Computed values

With PBEsol ΔSCF on r2SCAN geometries, we obtain for a N_Si-Ni_i pair in silicon (charge +1, atom: Si with 1 N at 1.93 Å, 3 Si at 2.36 to 2.45 Å and 1 Ni at 2.42 Å, 1.9 Å from the defect) (remark: such values missed their lab check; one k-point can split like atoms by about 0.3 eV; the frozen core may make Si's shifts 10 to 20% too large) a Si 2p core-level shift relative to the perfect crystal of 1.17 eV.